Simulation summary

Calculations on arsenic-site silicon in KAsF<sub>6</sub> (R-3m, rhombohedral) with r2SCAN with HSE06 band edges (remark: further charges may be stable) yield an emission bandwidth at room temperature for electron capture by a center of charge 0 of 1.05 eV.